Simulation summary

GaAs (F-43m) with Si on 1.56% of the Ga sites (3.4×10²⁰ cm⁻³), periodic array of neutral dopants, at the undoped r2SCAN lattice, no spin-orbit coupling / TASK on r²SCAN geometries (remark: the same calculation in HSE06 missed its lab check; the sampled k-points may miss some valleys) / Fermi level above the valence band edge 2.051 eV / rise of the absorption edge 0.561 eV / optical effective mass of the electrons 0.191 m_e / unscreened plasma energy 1.57 eV
P6_3mc GaN with a substitutional Sn_Ga concentration of 6.1×10²⁰ cm⁻³ (1.39% of Ga sites), periodic array of neutral dopants, at the undoped r2SCAN lattice, no spin-orbit coupling / TASK on r²SCAN geometries (remark: the same calculation in HSE06 missed its lab check) / Fermi level above the valence band edge 3.767 eV / rise of the absorption edge 0.911 eV / optical effective mass of the electrons 0.391 m_e / unscreened plasma energy 1.47 eV
Si-doped GaN (P63mc, 2.78% of Ga sites substituted, 1.2×10²¹ cm⁻³), periodic array of neutral dopants, at the undoped r2SCAN lattice, no spin-orbit coupling / LAK on r²SCAN geometries (remark: the same calculation in HSE06 missed its lab check) / Fermi level above the valence band edge 3.965 eV / rise of the absorption edge 1.450 eV / optical effective mass of the electrons 0.464 m_e / unscreened plasma energy 1.90 eV
In2O3 (space group Ia-3) with 4.17% of the O atoms replaced by H (1.9×10²¹ cm⁻³), periodic array of neutral dopants, at the undoped r2SCAN lattice, no spin-orbit coupling / r2SCAN (remark: the same calculation in HSE06 missed its lab check; the Fermi level is uncertain) / Fermi level above the valence band edge 3.338 eV / rise of the absorption edge 1.716 eV